Computed values

B4C (Cm), Cl on C's site, on the 2a site with 4 B neighbours at a mean 1.56 Å
functional: r2SCAN with HSE06 band edges
remark: the host's gap may be too narrow
(+2/+1) thermodynamic transition level above the valence band edge: 1.28 eV
(+2/+1) thermodynamic transition level below the conduction band edge: 2.52 eV
(+1/0) thermodynamic transition level above the valence band edge: 2.20 eV
(+1/0) thermodynamic transition level below the conduction band edge: 1.60 eV

oxygen interstitial (O_i) in amorphous In-Ga oxide with In:Ga = 1:5, site where the 0 charge state forms a peroxide anion, each O coordinated to two Ga, at 1.93 and 2.01 Å for one O and 1.94 and 2.18 Å for the other
functional: HSE06 hybrid DFT
remark: a learned potential made the glass; not checked against measurements, and a related check on crystals missed; one site in one model
(0/-2) thermodynamic transition level above the valence band edge: 1.77 eV

Se-substitutional Zr in freestanding ML 1T-ZrSe2
functional: r2SCAN+rVV10
remark: depends on the cell's size; the carrier is lower when delocalised; the same atoms are lower as another defect; such values missed their lab check
(0/-1) thermodynamic transition level above the valence band edge: 1.09 eV
(0/-1) thermodynamic transition level below the conduction band edge: -0.25 eV
(0/-1) transition level referenced to vacuum: -4.90 eV

wurtzite BeO (P63mc), interstitial Mo
functional: HSE06 hybrid DFT
remark: a lower state may be missing; less sure for a partly filled d or f shell; the host's gap may be too narrow; this method missed its lab check
(+3/+2) thermodynamic transition level above the valence band edge: 3.70 eV
(+3/+2) thermodynamic transition level below the conduction band edge: 5.87 eV
(+2/+1) thermodynamic transition level above the valence band edge: 4.60 eV
(+2/+1) thermodynamic transition level below the conduction band edge: 4.97 eV
(+1/0) thermodynamic transition level above the valence band edge: 6.11 eV
(+1/0) thermodynamic transition level below the conduction band edge: 3.45 eV

rutile titanium dioxide, point defect Li_Ti
functional: G₀W₀@r2SCAN + r2SCAN relaxation energies
remark: the host's gap is unsure; the carriers probably lie mostly on the host's atoms; not converged with the cell's size; not checked against measurements
(+1/0) thermodynamic transition level above the valence band edge: 0.40 eV

2H-tungsten disulfide (P63/mmc, #194), point defect Al_i
functional: G₀W₀@r2SCAN + r2SCAN+rVV10 relaxation energies
remark: a lower state may be missing; a charge may not be stable; not converged with the cell's size; not checked against measurements
(+3/+2) thermodynamic transition level above the valence band edge: -0.15 eV

t-hafnium oxide, point defect As_O
functional: HSE06 hybrid DFT
remark: an unsure finite-size correction; the host's gap may be too narrow; not checked against measurements
(+7/+5) thermodynamic transition level above the valence band edge: 3.23 eV
(+7/+5) thermodynamic transition level below the conduction band edge: 3.08 eV

4H-silicon carbide, point defect Re_Si, k configuration on the Si sublattice, M(q = +2) = 1 μ_B, M(q = +1) = 2 μ_B
functional: HSE06 hybrid DFT
(+2/+1) thermodynamic transition level above the valence band edge: 0.21 eV
(+2/+1) thermodynamic transition level below the conduction band edge: 2.93 eV

zircon-type hafnium silicate, H_i-V_O, lowest formation energy configuration for each q
functional: r2SCAN meta-GGA
remark: not checked against measurements
(-2/-3) thermodynamic transition level above the valence band edge: 5.65 eV
d(E_T − E_V)/dp, -2/-3 level: 18 meV/GPa
d[E_C − ε(-2/-3)]/dP: 6 meV/GPa

extra Cu atom in methyl-doped organosilicate glass (SiCOH) at one CH3 to three Si, averaged over cells with only the lowest-energy site of each counted
functional: r2SCAN meta-GGA
remark: not checked against measurements; the glass is a bond-switching model; inside a band
(+2/+1) thermodynamic transition level above the valence band edge: -0.05 eV

N_O in low-density a-InGaZnO4 (5.53 g/cm³), O site originally coordinated by Ga (1.88 Å) and three Zn (1.96, 2.03 and 2.12 Å)
functional: HSE06 hybrid DFT
remark: a learned potential made the glass; not checked against measurements, and a related check on crystals missed; one site in one model; includes a lasting rearrangement of the glass
(+1/-1) thermodynamic transition level above the valence band edge: 1.64 eV

freestanding β-phase ZrNCl monolayer with one N atom replaced by Zr
functional: r2SCAN+rVV10 + SOC
remark: a shallow level, mostly set by the cell's size; depends on the cell's size; the same atoms are lower as another defect; such values missed their lab check
(+1/0) thermodynamic transition level above the valence band edge: 1.88 eV
(+1/0) thermodynamic transition level below the conduction band edge: 0.31 eV
(+1/0) transition level referenced to vacuum: -5.07 eV

beta-gallium oxide (C2/m, #12), H_i-Li_Ga, lowest formation energy configuration for each q
functional: r2SCAN meta-GGA
remark: not checked against measurements
(+1/0) thermodynamic transition level above the valence band edge: 0.33 eV
d(E_T − E_V)/dp, +1/0 level: -8 meV/GPa
d[E_C − ε(+1/0)]/dP: 53 meV/GPa

substitutional Nb on the Mo site next to Te vacancy in freestanding 2H-MoTe2 monolayer
functional: r2SCAN+rVV10 + SOC
remark: such values missed their lab check
(0/-1) thermodynamic transition level above the valence band edge: 0.31 eV
(0/-1) thermodynamic transition level below the conduction band edge: 0.73 eV
(0/-1) transition level referenced to vacuum: -4.64 eV
(-1/-2) thermodynamic transition level above the valence band edge: 1.56 eV
(-1/-2) thermodynamic transition level below the conduction band edge: -0.52 eV
(-1/-2) transition level referenced to vacuum: -3.39 eV

interstitial Si inside the layer in free-standing monolayer 2H-MoSe2
functional: r2SCAN+rVV10
remark: the same atoms are lower as another defect; such values missed their lab check
(+1/0) thermodynamic transition level above the valence band edge: -0.16 eV
(+1/0) thermodynamic transition level below the conduction band edge: 1.73 eV
(+1/0) transition level referenced to vacuum: -5.74 eV
(0/-1) thermodynamic transition level above the valence band edge: 1.90 eV
(0/-1) thermodynamic transition level below the conduction band edge: -0.33 eV
(0/-1) transition level referenced to vacuum: -3.68 eV

β-silicon nitride, point defect Ti_Si, overall spin moment 0 μB when the defect charge is 0, 1 μB when it is -1
functional: HSE06 hybrid DFT
(0/-1) thermodynamic transition level above the valence band edge: 3.58 eV
(0/-1) thermodynamic transition level below the conduction band edge: 2.19 eV